According to PBEsol, monoclinic Ga₄P₃As (space group Cm) (under uniaxial strain of -1.5% in the [010] direction) has a calculated minimum direct energy gap of 1.105 eV.
At the SCAN level, platinum shows a C44 of 36.87 GPa, a ν (Hill average) of 0.439, a longitudinal wave velocity of the polycrystalline aggregate of 3.970 km s⁻¹, a transverse sound velocity v_t of the polycrystalline aggregate of 1.312 km s⁻¹ and a θ_D from elastic constants of 181.1 K. In experiments on it, the C44 is 76.5 GPa (single crystal, 300 K), the Poisson's ratio is 0.39, the longitudinal speed of sound is 4.08 km/s (ultrasonic), the transverse speed of sound is 1730 m/s (293 K) and the Debye temperature is 240 K (calorimetric, low-temperature limit).
At the PBE+D3(BJ) level, ZnZrI6 (space group R3) shows a calculated bandgap energy of 1.38 eV.
According to PBE, Y3NiAlS7 (space group P63) (+1% biaxial strain in the (0001) plane) (remark: doubtful) has an average volume per atom of 20.4 Å^3/atom.
At the PBE+D3(BJ) level, trigonal In₂SeS (space group P3̄m1) (P3m1 ordered phase, 0% dissimilar pairs) shows an energy per atom referenced to the P6̄m2-ordered phase with 33% unlike pairs of -0.720 meV atom⁻¹.
At the HSE06@PBE level, CsRbPtCl6 (space group F-43m) (at 3 GPa) shows a calculated bandgap energy of 3.04 eV.
According to revPBE, FeAuNi2 (space group Pmma) has an average volume per atom of 13.4 Å^3/atom.
According to r2SCAN, aluminum has a ρ_calc of 2.825 g cm⁻³, a mean nearest-neighbor separation of 2.820 angstrom, a length of lattice vector a of 3.988 angstrom and an average Al-site bond length (12 nearest neighbors) of 2.820 angstrom. As measured, it has a density of 2.7 g/cm³ (cast) and a = 4.04 Å (fcc, 298 K).
At the PBE level, tetragonal bismuth niobate (space group I4̄m2) (20 GPa) shows a volume change of -10.59 %.
At the r²SCAN+rVV10 level, monoclinic MnNiSb₂S₆ (space group C2) (remark: doubtful: it includes the strain energy of another functional's geometry) shows an E_form of -0.34 eV per atom.
According to PET-OMat-S (machine-learned potential), hexagonal ErNb (space group P6̄m2) has a C44 of 27.94 GPa, a ν (Hill average) of 0.345, a longitudinal wave velocity of the polycrystalline aggregate of 3.576 km s⁻¹, a transverse sound velocity v_t of the polycrystalline aggregate of 1.740 km s⁻¹ and a θ_D from elastic constants of 204.7 K.
At the PBE level, m-hafnium oxide (ε_biax = +0.75% in the (001) plane) shows a calculated bandgap energy of 3.97 eV. When unstrained HfO2 (monoclinic, P21/c) is measured, the band gap is 5.7 eV.
At the SevenNet-0 (machine-learned potential) level, cubic perovskite strontium manganite (remark: not the ground state) shows a structural energy difference relative to the P63/mmc form of 29.08 meV atom⁻¹.
At the MACE-MPA-0 (machine-learned potential) level, tetragonal HfTiTe₄ (space group P4̄m2) (remark: without LO-TO splitting) shows an ω_max(Γ) of 155 cm⁻¹.
At the r2SCAN level, rhombohedral silicon carbide (space group R3m) shows an electronic DOS in a window of about ±0.2 eV centered on the Fermi energy of 0.145 states/eV per atom.
According to PBEsol, MoRh (space group P-6m2) (remark: doubtful: the run may have ended in a false, metastable or unconverged electronic or spin state) has an electronic DOS in a window of about ±0.2 eV centered on the Fermi energy of 1.524 states/eV per atom and an average band velocity magnitude at E_F of 2.823 10⁵ m/s.